Calculated properties

compound & symmetry & case & method & remark & surface formation energy [J/m²] \\
\hline
VBa$_2$I$_6$(10-2) surface & P2$_1$/c, #14 & - & r2SCAN+U+rVV10 & - & 0.25 \\
Sr2CaO3 & Fddd & (103) surface & r2SCAN+rVV10 & - & 0.79 \\
Zr5AgIn2 & I4/mcm & (001) surface & r²SCAN & - & 1.45 \\
CaIrSi & P4/nmm & (001) surface & r²SCAN & - & 0.51 \\
Mn$_2$Gd$_2$O$_7$(101) surface & Ima2, #46 & - & r²SCAN & - & 1.28 \\
InZnY$_3$CaSe$_8$(110) surface & Pmc2$_1$, #26 & - & r2SCAN+rVV10 & - & 0.67 \\
Zr$_2$Ge(312) surface & I4/mcm, #140 & - & r²SCAN & - & 1.99 \\
Sn$_3$ZrO$_8$(010) surface & Pmn2$_1$, #31 & - & r²SCAN & - & 1.29 \\
GaFeRh$_2$(111) surface & Fm-3m, #225 & - & r²SCAN & - & 2.21 \\
W$_6$MnO$_{12}$(3-1-21) surface & R-3, #148 & - & r²SCAN & - & 1.52 \\
ReN$_2$H(10-17) surface & R3m, #160 & - & r2SCAN+rVV10 & may be polar & 2.05 \\
Zr$_2$Si$_3$(100) surface & Pmma, #51 & - & r²SCAN & - & 1.66 \\
LiNbO3-type ZnGeO$_3$(11-26) surface & R3c, #161 & - & r²SCAN & may be polar & 1.32 \\
TaZnLaSrO$_6$(10-1) surface & Pc, #7 & - & r²SCAN & - & 1.27 \\
Be$_3$Nb(11-26) surface & R-3m, #166 & - & r2SCAN+rVV10 & - & 3.06 \\
ThLaCN(001) surface & P4/nmm, #129 & - & r²SCAN & - & 0.53 \\
AlCsAs$_2$Se$_5$(010) surface & P1, #1 & - & r²SCAN & - & 0.14 \\
In$_{14}$Mg$_9$GeS$_{32}$(112) surface & Cmm2, #35 & - & r²SCAN & - & 0.58 \\
Sc7Pd39BeAlSn8 & Imm2 & (010) surface & r²SCAN & - & 1.39 \\
WSnNaCs$_4$O$_3$F$_9$(11-20) surface & R3m, #160 & - & r²SCAN & - & 0.34 \\
Sc2HfGe7Te12 & C2/m & (021) surface & r2SCAN+rVV10 & - & 0.37 \\
AlGaTlRbS$_4$(001) surface & C2/c, #15 & - & r²SCAN & - & 0.18 \\
Ni$_4$Sr$_3$Ba(0001) surface & P3m1, #156 & - & r²SCAN & - & 0.28 \\
B2 MgAu & Pm-3m & (110) surface & r²SCAN & - & 0.92 \\